Simulation summary

| crystal | space group | functional | remark | ΔE_f [eV per atom] |
|---|---|---|---|---|
| SnCdSe2 | P-4m2 | SCAN | doubtful: it includes the strain energy of another functional's geometry | -0.37 |